Relaxed structures from a DFT study of S on N's site next to S on N's site in BN (F-43m)

They can include metastable forms, forms that only their symmetry keeps from distorting, and reference structures, such as a clean host or a free molecule. Many lattices were held, and may come from another functional. Learned potentials proposed many of the starting structures, and made any amorphous part.

A supercell with the defect (108 B, 106 N and 2 S atoms), relaxed in r2SCAN:
216
Lattice="0 10.8294 0 -10.8294 0 0 0 0 10.8294" pbc="T T T"
B -1.836 1.839 0.001
B -3.61 3.618 -0.001
B -0.007 3.625 0.008
B -9.017 5.395 0.009
B -1.814 5.407 0.007
B -7.188 7.165 0.009
B -3.608 7.212 -0.001
B -0.052 7.188 0.005
B -5.386 9.016 0.004
B -0.131 0.121 0.099
B -8.771 8.441 0.309
N -6.285 0.932 0.894
N -2.721 0.915 0.907
N -9.976 0.977 0.942
N -8.121 2.713 0.902
N -4.503 2.715 0.903
N -0.923 2.729 0.91
N -9.93 4.509 0.908
N -6.3 4.495 0.904
N -2.715 4.509 0.905
N -8.067 6.226 0.885
N -4.496 6.301 0.905
N -0.931 6.295 0.906
N -10.082 8.065 0.917
N -6.245 8.093 0.922
N -2.714 8.121 0.902
S -8.097 9.911 0.924
N -4.504 9.932 0.903
N -0.958 9.95 0.931
B -8.768 7.405 1.582
B -5.382 0.008 1.815
B -1.838 0.011 1.827
B -7.218 1.823 1.806
B -3.61 1.814 1.81
B -0.034 1.86 1.834
B -9.029 3.623 1.814
B -5.408 3.609 1.805
B -1.816 3.62 1.815
B -10.821 5.425 1.839
B -7.213 5.381 1.812
B -3.605 5.408 1.809
B -5.377 7.191 1.814
B -1.81 7.21 1.81
B -3.606 9.02 1.812
B -0.045 9.006 1.81
B -9.156 0.121 1.925
B -7.038 8.938 1.967
N -8.129 0.931 2.738
N -4.506 0.911 2.712
N -0.921 0.915 2.722
N -9.937 2.725 2.725
N -6.316 2.707 2.709
N -2.715 2.709 2.713
N -8.122 4.502 2.716
N -4.511 4.507 2.711
N -0.922 4.501 2.717
N -6.306 6.302 2.715
N -2.711 6.31 2.714
N -4.494 8.114 2.722
N -0.923 8.115 2.719
N -9.965 9.93 2.736
N -2.72 9.929 2.721
N -9.973 6.258 2.765
N -8.06 8.117 2.77
N -6.238 9.937 2.77
B -7.207 0.004 3.635
B -3.608 0.002 3.62
B -0.029 0.002 3.634
B -9.031 1.833 3.636
B -5.413 1.81 3.612
B -1.815 1.813 3.619
B -7.224 3.615 3.613
B -3.612 3.611 3.613
B -0.01 3.621 3.623
B -9.054 5.422 3.602
B -5.411 5.409 3.614
B -1.807 5.41 3.616
B -10.818 7.183 3.597
B -7.212 7.192 3.641
B -3.603 7.211 3.618
B -9.016 9.009 3.626
B -1.812 9.014 3.617
B -5.37 9.02 3.652
N -9.934 0.908 4.519
N -6.312 0.909 4.517
N -2.712 0.906 4.517
N -8.123 2.716 4.521
N -4.514 2.708 4.513
N -0.911 2.708 4.519
N -9.933 4.5 4.528
N -6.316 4.509 4.514
N -2.713 4.508 4.517
N -8.122 6.306 4.522
N -4.51 6.311 4.517
N -0.919 6.311 4.526
N -9.926 8.116 4.511
N -6.3 8.115 4.529
N -2.711 8.117 4.519
N -8.117 9.93 4.516
N -4.494 9.928 4.531
N -0.915 9.926 4.521
B -9.024 0.005 5.412
B -5.405 0.002 5.416
B -1.813 0.001 5.414
B -7.216 1.814 5.412
B -3.611 1.808 5.414
B -0.007 1.813 5.414
B -9.031 3.62 5.413
B -5.414 3.612 5.412
B -1.809 3.611 5.417
B -7.223 5.412 5.412
B -3.61 5.412 5.416
B -0.006 5.408 5.41
B -9.025 7.212 5.407
B -5.409 7.213 5.42
B -1.809 7.209 5.412
B -7.212 9.019 5.415
B -3.606 9.021 5.418
B -0.004 9.015 5.407
N -8.117 0.912 6.305
N -4.509 0.907 6.314
N -0.909 0.906 6.313
N -9.931 2.72 6.307
N -6.314 2.712 6.312
N -2.71 2.708 6.317
N -8.121 4.513 6.312
N -4.512 4.511 6.316
N -0.909 4.509 6.319
N -9.93 6.306 6.306
N -6.315 6.313 6.316
N -2.712 6.313 6.318
N -8.12 8.12 6.314
N -4.51 8.118 6.317
N -0.91 8.115 6.307
N -9.93 9.928 6.311
N -6.305 9.929 6.307
N -2.717 9.927 6.308
B -7.196 0.007 7.189
B -3.608 0.002 7.21
B -0.007 0.006 7.197
B -9.025 1.839 7.185
B -5.407 1.814 7.209
B -1.808 1.81 7.216
B -7.215 3.623 7.206
B -3.609 3.612 7.216
B -0.004 3.616 7.215
B -9.024 5.408 7.209
B -5.412 5.414 7.215
B -1.809 5.41 7.216
B -7.218 7.213 7.213
B -3.613 7.214 7.214
B -0.007 7.195 7.192
B -9.027 9.021 7.2
B -5.408 9.02 7.212
B -1.831 9.022 7.19
N -6.303 0.915 8.103
N -2.712 0.908 8.116
N -9.923 0.952 8.072
N -8.116 2.73 8.099
N -4.509 2.711 8.116
N -0.907 2.714 8.119
N -9.93 4.512 8.118
N -6.31 4.512 8.113
N -2.71 4.511 8.119
N -8.12 6.299 8.105
N -4.509 6.314 8.115
N -0.911 6.308 8.115
N -9.941 8.089 8.082
N -6.31 8.118 8.113
N -2.721 8.117 8.109
N -8.093 9.941 8.08
N -4.503 9.929 8.108
N -0.946 9.923 8.077
B -8.93 0.127 8.89
B -0.124 8.92 8.902
B -5.389 0.006 8.994
B -1.824 0.007 9.016
B -3.609 1.814 9.018
B -0.007 1.828 9.017
B -7.192 1.86 8.987
B -9.021 3.62 9.014
B -5.404 3.62 9.017
B -1.809 3.617 9.023
B -7.208 5.407 9.018
B -3.612 5.41 9.021
B -0.004 5.412 9.024
B -9.022 7.183 9.001
B -5.405 7.208 9.019
B -1.836 7.198 9.012
B -7.213 9.013 9.005
B -3.61 9.022 9.015
N -4.505 0.91 9.918
N -0.948 0.949 9.93
N -8.083 0.98 9.874
N -9.931 2.717 9.923
N -6.299 2.725 9.916
N -2.719 2.722 9.924
N -8.117 4.504 9.917
N -4.504 4.508 9.923
N -0.908 4.512 9.926
N -9.932 6.307 9.928
N -6.276 6.29 9.916
N -2.72 6.305 9.922
N -8.072 8.023 9.869
N -4.506 8.12 9.921
N -0.958 8.091 9.901
S -9.918 9.922 9.928
N -6.284 9.935 9.89
N -2.715 9.932 9.921
B -7.102 0.126 10.696
B -3.609 0.008 10.827
B -9.028 1.845 10.827
B -5.387 1.832 10.823
B -7.21 3.616 10.825
B -5.398 5.4 10.825
B -1.828 9.024 10.824
